First-principles data

Compound	Symmetry	Case	Method	Remark	Result
Cu2Ti2Th2O	I4/mmm	-	r2SCAN	-	ρ 9.13 g/cm^3; energy relative to competing phases 101 meV/atom; cohesive energy E_c 5.44 eV per atom; Fermi-level density of states 0.85 per eV per atom
Zn2GaTaN4	Pmn21	partner: Ag(001), face: (2 1 0)	r2SCAN+rVV10	-	adhesion energy per unit area on Ag(001) calculated with r2SCAN+rVV10 1.75 J/m^2; ratio of work of adhesion to work of cohesion for the interface with Ag(001) (DFT, r2SCAN+rVV10) 0.68; r2SCAN+rVV10 interfacial energy with Ag(001) 1.60 J/m^2
In3Sr9O2	P-3m1	-	r2SCAN	-	formation energy -1.1 eV per atom
R-3c LaAlO3(01-12) on Fd-3m Si(100), fit 3	-	-	r2SCAN+rVV10	-	shortest film–substrate distance 1.65 Å
CdTe/Mg0.8125Zn0.1875Te on CdTe(001)	-	-	HSE06 + spin-orbit coupling	-	CBO (Mg0.8125Zn0.1875Te − CdTe) 0.861 eV; VBO (CdTe − Mg0.8125Zn0.1875Te) 0.486 eV; calculated band gap of CdTe 1.27 eV; calculated band gap of Mg0.8125Zn0.1875Te 2.61 eV
face-centered cubic Au(100) deposited on tetragonal ZnGa2Se4(001)	-	-	r2SCAN+rVV10	this method failed a lab check: work of separation	ideal work of separation 1.21 J/m^2
cubic GaSb(110)/B1 MgO(100) heterointerface	-	-	r2SCAN+rVV10 with HSE06 band edges	-	VBO (GaSb − MgO) 1.84 eV; CBO (GaSb − MgO) -4.23 eV
cubic TiC(100) deposited on B1 MgO(100)	-	-	r2SCAN+rVV10	this method failed a lab check: work of separation	ideal work of separation 2.31 J/m^2
trigonal Si3N4(10-10) deposited on rhombohedral LaAlO3(10-14)	-	-	r2SCAN+rVV10	-	ideal work of separation 3.32 J/m^2; shortest film–substrate distance 1.65 Å; interface dipole (ID) 3.25 eV
hexagonal Ti(10-10) deposited on tetragonal La2Pd2O5(110)	-	-	r2SCAN+rVV10	-	shortest film–substrate distance 1.89 Å; interface dipole (ID) 0.799 eV
orthorhombic ScAlN2(010) [wurtzite (10-10)]/tetragonal CuInSe2(110) heterointerface, coincidence cell 2	-	-	r2SCAN+rVV10 with HSE06 band edges	-	VBO (ScAlN2 − CuInSe2) -0.969 eV; CBO (ScAlN2 − CuInSe2) 2.50 eV
P-3m1 PdTe2(0001) on F-43m AlSb(110)	-	-	r2SCAN+rVV10	this method failed a lab check: work of separation	ideal work of separation 0.580 J/m^2
TaSi2 on InAs(001)	-	-	r2SCAN with HSE06 band edges	this method failed a lab check: a barrier's change between two contacts on one III–V crystal; this method failed a lab check: a barrier's change between two nitrides or other such compounds on Si or Ge	Schottky barrier to the conduction band -0.408 eV; Schottky barrier to the valence band 0.657 eV
cubic KBr(100) deposited on cubic NaBr(100)	-	-	r2SCAN+rVV10	-	ideal work of separation 0.176 J/m^2; shortest film–substrate distance 3.02 Å; interface dipole (ID) -0.414 eV
Fd-3m LaNi2(100) on P63mc AlN(11-20)	-	-	r2SCAN+rVV10	-	shortest film–substrate distance 1.90 Å; interface dipole (ID) -0.627 eV
Ta4CN	P-3m1	partner: Cu(111)	r2SCAN	-	r²SCAN adhesion energy per unit area on copper (111) 3.94 J/m^2
Fm-3m Li2O(111) on P3221 SiO2(10-10)	-	-	r2SCAN+rVV10	-	shortest film–substrate distance 1.61 Å
(331)-oriented D03 W3Ta surface	-	-	r2SCAN	-	WF 4.4 eV
a-Si0.8Ti0.2O1.45N0.36 gate dielectric on GaN	-	-	r2SCAN	a learned potential made the glass	insulator mass density ρ 2.45 g/cm^3; optical permittivity of the dielectric 2.74
P6/mmm TiB2(0001) on Pmc21 AlGaN2(010) [wurtzite (10-10)]	-	-	r2SCAN+rVV10 with HSE06 band edges	this method failed a lab check: a barrier's change between two metals on one substrate	Schottky barrier to the conduction band 1.77 eV; Schottky barrier to the valence band 2.62 eV
face-centered cubic Pt(110) deposited on orthorhombic perovskite YScO3(100)	-	-	r2SCAN+rVV10	-	shortest film–substrate distance 2.01 Å; interface dipole (ID) 1.10 eV
orthorhombic CrB(111)/cubic BeS(100), coincidence cell 2	-	-	r2SCAN+rVV10 with HSE06 band edges	this method failed a lab check: a barrier's change between two metals on one substrate	Schottky barrier to the conduction band 2.05 eV; Schottky barrier to the valence band 2.02 eV
cubic TiPtGe(110)/cubic ZrO2(110) heterointerface	-	-	r2SCAN+rVV10 with HSE06 band edges	-	VBO (TiPtGe − ZrO2) 3.27 eV; CBO (TiPtGe − ZrO2) -0.221 eV
scheelite-type CaWO4(112)/monoclinic YNbO4(22-1) heterointerface	-	-	r2SCAN+rVV10 with HSE06 band edges	-	VBO (CaWO4 − YNbO4) -0.539 eV; CBO (CaWO4 − YNbO4) -0.142 eV
Sb(0001) on SnO2(110) (rutile structure)	-	-	r2SCAN+rVV10 with HSE06 band edges	-	Schottky barrier to the conduction band -0.567 eV
In0.5625Al0.0625Ga0.375As/In0.1875Al0.8125As0.8125Sb0.1875 on InP(001)	-	-	HSE06 + spin-orbit coupling	-	CBO (In0.1875Al0.8125As0.8125Sb0.1875 − In0.5625Al0.0625Ga0.375As) 0.834 eV; VBO (In0.5625Al0.0625Ga0.375As − In0.1875Al0.8125As0.8125Sb0.1875) 0.165 eV; calculated band gap of In0.5625Al0.0625Ga0.375As 0.691 eV; calculated band gap of In0.1875Al0.8125As0.8125Sb0.1875 1.69 eV
trigonal MgCl2(0001) deposited on orthorhombic MoO3(100)	-	-	r2SCAN+rVV10	-	ideal work of separation 0.134 J/m^2; shortest film–substrate distance 3.09 Å; interface dipole (ID) 0.0197 eV
trigonal MgI2(0001) deposited on rhombohedral SbI3(0001)	-	-	r2SCAN+rVV10	-	ideal work of separation 0.196 J/m^2; shortest film–substrate distance 4.23 Å; interface dipole (ID) -0.0318 eV
hexagonal Ti2AlC(0001) deposited on zinc-blende BN(111)B, coincidence cell 3	-	-	r2SCAN+rVV10	-	shortest film–substrate distance 2.07 Å; interface dipole (ID) -0.590 eV
rhombohedral Sr2NI(10-14)/hexagonal MoSe2(0001) heterointerface	-	-	r2SCAN+rVV10 with HSE06 band edges	-	VBO (Sr2NI − MoSe2) 0.554 eV; CBO (Sr2NI − MoSe2) 1.95 eV
tetragonal Pt2Si(112) deposited on hexagonal Si3N4(10-10), coincidence cell 2	-	-	r2SCAN+rVV10	-	shortest film–substrate distance 1.72 Å; interface dipole (ID) -0.829 eV
cubic SrTiO3(110) deposited on M'-type GdTaO4(001)	-	-	r2SCAN+rVV10	-	ideal work of separation 1.67 J/m^2; shortest film–substrate distance 2.06 Å; interface dipole (ID) -0.453 eV